Computed values

| crystal | system | theory | remark | piezoelectric tensor element e33 [C m⁻²] | piezoelectric tensor element e31 [C m⁻²] | piezoelectric tensor element e15 [C m⁻²] | piezoelectric stress constant e31,f of a clamped thin film [C m⁻²] |
|---|---|---|---|---|---|---|---|
| wurtzite-type Ga0.75Sc0.25N with indium substituted on 4.17% of the cation sites | stress-free, one quasi-random Ga34Sc12In2N48 cell, single domain | r2SCAN | not checked against measurements | 1.43 | -0.49 | -0.26 | -1.13 |